Task: estimate the HSE06 result for TlIn₄Br₃I₂ (C2/m, #12) (remark: doubtful: it includes the strain energy of another functional's geometry).
Answer: Tl₅Br₃I₂–In₅Br₃I₂ mixing energy (C2/m endmembers as reference) 0.398 meV atom⁻¹